Crystal; Symmetry; System; Functional; Remark; Result
gas-phase oxidative addition Mo(CH2CHCH2)Cp(CO) + H2O → MoH(CH2CHCH2)Cp(OH)(CO); -; -; PW6B95-D3(BJ)//ωB97X-D3(BJ); "the same calculation in ωB97M-V missed its lab check on activation energies; part of the path wasn't followed, so the barrier may be higher"; enthalpy of the singlet transition state relative to the separated reactants at 298 K 29.9 kJ/mol
bare (0001)-oriented cobalt surface; -; "surface Co atom (bonded to 9 Co, and to C of the adsorbate; 0.1 Å above the adsorbate-free surface's top heavy atom; one of 2 alike) beside reacted CoCp2 (split into C10H8Co (on Co) and 2 × H (on Co)), areal coverage of 1.19 per square nanometer"; r2SCAN on r2SCAN+rVV10 geometries; other products may be lower; "ground-state q_Bader(Co) 0.10 e; final-state partial charge on Co from Bader analysis, including the charge of the core hole -0.03 e; ground-state local spin moment of Co 1.64 Bohr magnetons; local spin moment m_s(Co) with the core hole present 0.37 Bohr magnetons"
O_i at the Al3Sc(111)/TiN(111) CSL interface (N-terminated TiN); -; solute coverage 1 atom per 0.87 nm², 1:4 coincidence cell, 0° rotation, TiN strained -3.4% and -3.4%; DFT-r2SCAN; "this method missed its lab check; an idealized interface, with no sites tried inside the TiN; the fracture surfaces are metastable; the conductor would break within itself first"; "Rice-Wang embrittlement energy per solute atom, signed negative for embrittlers and positive for cohesion enhancers, solute ending up on the Al3Sc fracture surface -0.62 eV; ΔW_sep (solute on the Al3Sc fracture surface) -0.11 J m-2"
diamond-cubic Ge; -; Li interstitial, 1E20 defects/cc, defect charge +1, free-carrier scattering off; r2SCAN + T-matrix and Boltzmann transport; this method missed its lab check on dopants that give free carriers; "mean phonon relaxation rate due to defect scattering at 0.5 THz 0.0012 ns⁻¹; mean phonon relaxation rate due to defect scattering at 1 THz 0.026 ns⁻¹; mean phonon relaxation rate due to defect scattering at 1.5 THz 0.21 ns⁻¹; mean phonon relaxation rate due to defect scattering at 2 THz 3.6 ns⁻¹; mean phonon relaxation rate due to defect scattering at 3 THz 17 ns⁻¹; mean phonon relaxation rate due to defect scattering at 4 THz 15 ns⁻¹"
rock-salt TiC; -; -; DFT-r2SCAN; not checked against measurements; ρλ at constant λ 23.3 ×10⁻¹⁶ Ω m²
clean (100) surface of TiN; -; reaction imidazole → N2C3H3* + H* (by N-H scission, with the H going to the surface's N), cell footprint 1.16 nm²; rev-vdW-DF2//r2SCAN+rVV10; "r2SCAN+rVV10 missed its lab check on barriers; its electronic state is in doubt"; barrier height measured from the adsorbed state 0.93 eV
a free-standing (-111) film of 5 cation layers cut from monoclinic (P21/c) HfO2; -; with 1 HF taken up on each face per 44 Å² cell; one-shot HSE06 on r2SCAN+rVV10 orbitals and geometries; "not checked against measurements; sensitive to the arrangement of H; the k-mesh can miss a band edge"; "ionization energy of the surface with the higher vacuum level 8.32 eV; ionisation potential referenced to the lower of the two faces' vacuum levels 7.59 eV; electron affinity referenced to the higher of the slab's two vacuum levels 2.47 eV; electron affinity E_ea of the termination with the lower vacuum energy 1.75 eV; calculated energy band gap (counting any surface states) 5.85 eV"
Al(CH2CHCH2)I on the mixed aluminum/iridium-terminated IrAl (110) surface; -; -; r2SCAN+rVV10//rev-vdW-DF2; the same calculation in rev-vdW-DF2 missed its lab check; formation energy referenced to solid Al and gas-phase CH4, HI and H2 -0.56 eV
monoclinic ZrO2; -; pair made of C substituting for O and C substituting for O, net charge +2, oxygen site of coordination number 3, defect symmetry C1; HSE06 at r2SCAN's lattice; the structure may be metastable in r2SCAN; d(C–C) at the defect 1.243 angstrom
Sc2Pt3Si2; Pbam; r2SCAN-optimized geometry with lattice parameters c < a < b; LAK + Boltzmann transport with a constant mean free path; not checked against measurements; "transverse Lorentz-force magnetoresistance Δρ/ρ (mean over three axes, B × MFP = 100 T nm) 1.2 %; transverse Lorentz-force magnetoresistance Δρ/ρ (mean over three axes, B × MFP = 1000 T nm) 43 %; orbital LMR at B × MFP = 100 T nm (mean of three axes) 0.23 %; orbital LMR at B × MFP = 1000 T nm (mean of three axes) 7.8 %"
decomposition of adsorbed Al(CH3CH(CH2)CH3)2F to adsorbed Al(CH3CH(CH2)CH3)2 and adsorbed F on CoAl(110) terminated by both Al and Co; -; -; harmonic transition-state theory on RPBE//rev-vdW-DF2; only an estimate, as no saddle converged; "lg(k_fwd/s⁻¹) at 200 °C 7.3; lg(k_fwd/s⁻¹) at 300 °C 8.4; lg(k_fwd/s⁻¹) at 400 °C 9.1; log10(k_rev/s⁻¹) at 300 °C, per site at unit coverages 12.2; log10 of the reactive sticking probability at 300 °C -9.8"
OH-functionalized amorphous SiO2 at 4.1 OH/nm²; -; "etch step (*O)2SiF2 + CHF3(g) → (*O)SiF3 + *OCHF2 (CHF3 breaking the Si-O back bond; once the site has reacted with 1 HF), at the Si atom initially bonded to two F (1.57, 1.58 Å) and two O (1.60, 1.61 Å), 1.61 Å bond cleaved, 1.45 nm² surface cell"; RPBE//r2SCAN+rVV10; "r2SCAN+rVV10 missed its lab check on barriers; one patch of a glass that a learned potential made; one site of one small amorphous model; the saddle may be that of another motion; the surface is metastable, as it has a lower form"; "barrier height ΔE‡ above the adsorbed pre-reaction complex 2.67 eV; transition-state energy relative to the separated reactants 2.81 eV; reverse barrier 2.71 eV; effective barrier (largest energy rise from an earlier to a later state along the pathway) 2.81 eV"
PtAl; P213; free-standing 0.48 nm diameter [100] nanowire, 6 atoms per repeat, as Al3Pt3, 300 K, current along the wire; DFT-r2SCAN; "not checked against measurements; partly reconstructed from the ideal cut"; "G_ball 3.00 G₀; specific ballistic conductance G_b/A 1.30 ×10¹⁵ S/m²; specific ballistic conductance (G/A) divided by its bulk value 6.45; σ/σ_bulk (same constant τ) 10.9"
cyclo[C(CH(CH3)2)CHCH2C(CH3)CHCH] adsorbed on Ru(10-15); -; -; optB88-vdW//rev-vdW-DF2; the same calculation in rev-vdW-DF2 missed its lab check; formation energy referenced to gas-phase CH4 and H2 5.61 eV
gas-phase reaction ZnH(SiH3) → Zn + SiH4; -; -; CCSD(T)//PBE0-D3(BJ); not checked against measurements; 298 K reaction enthalpy -2.0 kJ/mol
the gas-phase protolysis Al(CH3)2Cl + N2H4 → Al(NH2NH)(CH3)2 + HCl; -; -; r2SCAN-D4//ωB97X-D3(BJ); -; ΔH_r(T = 298 K) 69.4 kJ/mol
MoO(CH2CHCH2) on Mo(110); -; -; rev-vdW-DF2; -; "carbon–hydrogen bond length in the adsorbate 1.14 angstrom; molybdenum–oxygen bond length in the adsorbate 2.07 angstrom"
an isolated pair of neutral Se and Y atoms; -; lowest electronic state found, the interaction energy over the bare nuclei's repulsion; scalar-relativistic r2SCAN; not checked against measurements; "V(r)/[Z₁Z₂e²/(4πε₀r)] at a separation of 0.7 Å 0.0237; V(r)/[Z₁Z₂e²/(4πε₀r)] at a separation of 0.8 Å 0.0166; V(r)/[Z₁Z₂e²/(4πε₀r)] at a separation of 0.9 Å 0.0121; V(r)/[Z₁Z₂e²/(4πε₀r)] at a separation of 1 Å 0.00885; V(r)/[Z₁Z₂e²/(4πε₀r)] at a separation of 1.1 Å 0.00645; V(r)/[Z₁Z₂e²/(4πε₀r)] at a separation of 1.2 Å 0.00467"
isolated neutral Sr–Sb diatomic system; -; lowest-lying state found, central collision (b = 0), energy in the centre-of-mass frame; scalar-relativistic ωB97M-V; not checked against measurements; "classical turning point at 1 eV 2.367 angstrom; classical turning point at 3 eV 2.163 angstrom; classical turning point at 10 eV 1.868 angstrom; classical turning point at 30 eV 1.563 angstrom; classical turning point at 100 eV 1.233 angstrom; classical turning point at 300 eV 0.949 angstrom"
gaseous CoCp(NH3); -; name: ammine(cyclopentadienyl)cobalt; ωB97M-V//ωB97X-D3(BJ); -; cation energy change on optimisation from the neutral molecule's geometry -0.02 eV
the aqueous cleavage of the Si-N bond of Si(CH3)(OH)2-NHSiH3 (a cluster model of SiCN) by HF with H3O⁺; -; 3 further explicit waters, etchant at 1 mol/L, its parts already together, associative path; PBE0-D3(BJ)/SMD//B3LYP-D4; this method missed its lab check; "G(reactant complex) − G(separated reactants) at 25 °C 2.4 kJ/mol; Gibbs energy change at 25 °C on going from the separated reactants to transition state 1 (Si-F formation accompanied by 2 H transfers) 25.5 kJ/mol; Gibbs free energy of the first intermediate (adduct) relative to the separated reactants at 25 °C -6.1 kJ/mol; free energy of intermediate 2 (an adduct) with respect to the isolated reactants at 25 °C 0.2 kJ/mol; ΔG(separated reactants → product complex) at 25 °C -68.1 kJ/mol"
H2S on unpassivated Si(111) (2×2) with adatoms and rest atoms; -; 0.65 intact molecules per nm²; rev-vdW-DF2//r2SCAN+rVV10; "the same calculation in r2SCAN+rVV10 missed its lab check; at best metastable, as a reacted form is lower in r2SCAN+rVV10"; electronic adsorption energy ΔE_ads, exothermic negative -0.34 eV
Me-amd/Al3Sc(111) (Al/Sc-terminated); -; 2.03 nm² cell, Me-amd: N,N'-dimethylacetamidinate; RPBE//rev-vdW-DF2; "not checked against measurements; a forced packing, past saturation"; mean formation energy per adsorbate at 4.4 per nm², referenced to CH4(g), NH3(g) and H2(g) 6.52 eV
(100)-(2×1) Si0.5Ge0.5 with a single H on each dimer atom, having adsorbed 2.4 HCl per nm²; -; simulation cell with a 1.23 nm² cross-section parallel to the surface; r2SCAN+rVV10; "a rebuilt layer, which a real surface needn't reach; one random arrangement of the alloy"; number of broken back bonds per cell 4